zinc-blende ZnSe [F-43m], +1.2% shear strain between [110] and [001]
functional: DFT-r2SCAN
calculated Eg: 1.8 eV
expt.: unstrained ZnSe (F-43m): band gap 2.7 eV (bulk)

C6Cl4S4 [P21/c], uniaxial [001] strain of -1.2%
functional: DD-r2SCANH
calculated Eg: 3.2 eV

Ti2NiZn5 [I4/mmm]
functional: DFT-HSE06
calculated Eg: 0.0 eV

HfZr2S3Se3 [Cm]
functional: HSE06+D3(BJ)
calculated Eg: 1.3 eV

CoAg [R-3m]
functional: DFT-HSE06
calculated Eg: 0.0 eV

HfSnPt2S8 [P2/m]
functional: rev-vdW-DF2
calculated Eg: 0.7 eV

Y3IrAl3SnGe [P-6], uniaxial [11-20] strain of +1.5%, laterally clamped
functional: HISS
calculated Eg: 0.0 eV

ZnPbHg6Se8 [Pm]
functional: DFT-HSE06
calculated Eg: 0.4 eV